Calculated properties

formula, symmetry, method, remark, energy of mixing from Zn3SnSe4 and Mg3SnSe4 in the I-42m structure [meV/atom]
Mg2ZnSnSe4, I-42m, SCAN+rVV10, doubtful: the cell and its end members may not have kept one structure, -6.565